| formula | symmetry | case | method | remark | result | experiment |
|---|---|---|---|---|---|---|
| TiSiC2 | Cm | at 4 GPa | HSEsol | - | theoretical smallest direct gap 1.659 eV | - |
| Ba1 Bi2 Pd2 | P4/mmm, no. 123 | - | PBEsol | - | resistivity times mean free path, ρλ (in the basal plane) 19.75 10⁻¹⁶ Ω m²; resistivity times mean free path, ρλ (along c) 18.07 10⁻¹⁶ Ω m²; Poisson's ratio (Hill average) 0.324; longitudinal speed of sound in a polycrystal 3.083 km/s; transverse speed of sound in a polycrystal 1.574 km/s; elastic Debye temperature 175.8 K | - |
| GeSi5N8 | Pm | +2% uniaxial strain along [010] | GFN1-xTB (tight binding) | - | hole mass (harmonic mean over directions) 1.801 m_e; energy relative to the unstrained cell 4.356 meV/atom; uniaxial stress, positive in tension 6.038 GPa | - |
| rock-salt TbN | - | under uniaxial strain of +1.6% in the [111] direction, other dimensions fixed | PBEsol | doubtful | density of states within about 0.2 eV of the Fermi level 2.026 states/eV per atom; spin polarisation near the Fermi level -96.45 % | - |
| C1 Si1 | P3m1, no. 156 | (101̄0) in-plane biaxial strain of +1.2% | EDIP (force field) | - | energy relative to the unstrained cell 4.495 meV/atom; mean in-plane stress, positive in tension 5.698 GPa | - |
| O9 Pb3 Ti2 Zr1 | Pm, no. 6 | under uniaxial strain of +1.6% in the [001] direction, other dimensions fixed | PBE | - | theoretical band gap 1.97 eV | - |
| BaMnP2O7 | P-1 | - | PBE+U | - | lattice constant a 5.520 Å; lattice constant b 7.422 Å; lattice constant c 7.678 Å | - |
| cubic Na₃PSe₄ | - | - | r2SCAN | - | shear modulus (Hill average) 6.38 GPa; Young's modulus (Hill average) 17.54 GPa; elastic constant C11 40.92 GPa; elastic constant C12 14.53 GPa; elastic constant C44 3.74 GPa | - |
| open-framework Si (Si24) | - | - | PET-OMat-S (machine-learned potential) | - | shear modulus (Hill average) 45.25 GPa; Young's modulus (Hill average) 113.0 GPa; Poisson's ratio (Hill average) 0.248; Vickers hardness (empirical estimate) 6.833 GPa; longitudinal speed of sound in a polycrystal 7.988 km/s; transverse speed of sound in a polycrystal 4.622 km/s | Si (Fd-3m): shear modulus 68.9 GPa, Young's modulus 162 GPa, longitudinal speed of sound 8.43 km/s (approximate), transverse speed of sound 5.34 km/s; Si (amorphous): Poisson's ratio 0.22 (298 K); Si (diamond, Fd-3m): Knoop hardness 1150 kgf/mm² (300 K) |
| S1 Se1 Sn1 Zn1 | P3m1, no. 156 | - | LDA | doubtful: the gap is so narrow that the bands may be inverted | hole mass (harmonic mean over directions) 0.469 m_e | - |
| ordered Ga₀.₆₂₅Al₀.₃₇₅Te | P3m1, no. 156 | - | PBE+D3(BJ) | - | mean electron mass 0.30 electron masses | - |
| I1 Tl1 | - | nanosheet, biaxially strained in plane by +6% | LDA | - | lowest optical phonon at the zone centre (negative if imaginary) 17.95 cm⁻¹ | - |